Calculated properties

Calculations on a (100)-oriented AgBaSb surface (space group I41md, no. 109) (4.7 Å slab) with PET-MAD-S 1.6 (machine-learned potential) yield an E_surf of 0.66 J/m².
Calculations on a (010)-oriented LaO2 surface (space group Immm, no. 71) (13.2 Å slab) with HSE12+SOC yield an ionization energy of 6.02 eV.
Calculations on an atomically thin sheet of Ge2SeTe (space group R3m, no. 160) (1 ML) with MGGAC (remark: doubtful) yield an ionization energy of 4.53 eV.
With DFT-PBEsol, we obtain for a (100)-oriented Ni3Mn surface (space group I4/mmm, no. 139) (3.5 Å slab) (remark: not the ground state) an E_surf of 2.45 J/m².
With DFT-HSE06, we obtain for PbSn6GeSi4 (space group C222, no. 21) (remark: doubtful) a computed bandgap of 0.27 eV.
Calculations on a (11-20)-oriented Cr4V3 surface (space group R3m, no. 160) (4.0 Å slab) with DFT-HSE06 yield a DOS near E_F (about ±0.2 eV) of 0.913 states/eV per atom.
With r²SCAN+rVV10+SOC, we obtain for Zn substituting for Al (site 2 of 3) in TiCu6Al6 (space group C2/m) (1 in 12) (remark: doubtful: it includes the strain energy of another functional's geometry) a substitution energy E_sub of 0.39 eV.
Calculations on a sheet of BaPbI with SOGGA (remark: doubtful) yield a work function Φ of 4.48 eV.